Simulation summary

r2SCAN meta-GGA run on TaN (P-62m), interstitial Ru finished: q_Bader(Ru) = -1.19 e, local magnetic moment on Ru = 0 μ_B, relaxation volume = 21.4 Å3, d_min(Ru-Ta) = 2.21 Å, d_min(Ru-N) = 2.24 Å
r2SCAN meta-GGA run on titanium monosilicide (TiSi) (No. 62), Ru_i finished: q_Bader(Ru) = -1.49 e, local magnetic moment on Ru = 0 μ_B, relaxation volume = 22.8 Å3, d_min(Ru-Si) = 2.32 Å, d_min(Ru-Ti) = 2.35 Å
r2SCAN on r2SCAN+rVV10 geometries run on (0001) face of ruthenium with 25% of its hcp hollows filled by oxygen in a 2×2 superstructure, surface Ru atom (bonded to 9 Ru, and to Cl of the adsorbate; 1.2 Å below the adsorbate-free surface's top heavy atom) beside intact adsorbed GaCl3, adsorbate coverage of 0.99 per nm² (remark: at best metastable, as a reacted form is lower) finished: Bader effective charge of ruthenium in the ground state = 0.10 e, net Bader charge of the core-ionized ruthenium atom, core-hole charge included = -0.19 e
r2SCAN meta-GGA run on excess Ru atom in non-crystalline Ge2As3Se5, charge state +2, ground-state site in each structural model, averaged over models (remark: a learned potential made the glass; the guest binds to a flaw of the glass in some cells) finished: QTAIM charge of Ru = 0.24 e, total magnetization = 0.0 μ_B
r2SCAN meta-GGA run on TiN (Fm-3m), cleavage through a sheet of Ru on Ti sites in the (100) plane, 2.79 Ru per nm² or 1 per 4 primitive cells of the plane, neutral cell, cut between atomic planes 2.12 Å apart, with Ti and N outermost on both sides, with Ru in the crystal before cleaving finished: q_Bader(Ru) = 0.99 e, d_min(Ru-N) = 2.153 Å, dilation normal to the plane of the sheet = 0.03 Å
r2SCAN meta-GGA run on excess Ru atom in non-crystalline SrTiO3, charge state 0, averaged over cells (remark: a learned potential made the glass) finished: Bader charge of Ru at the transition state of migration = 0.41 e, net spin moment at the transition state of migration = 0.0 μ_B, d_min(Ru–X), X = any atom, migration saddle point = 2.04 Å, distortion energy of the amorphous matrix at the saddle point for migration = 2.02 eV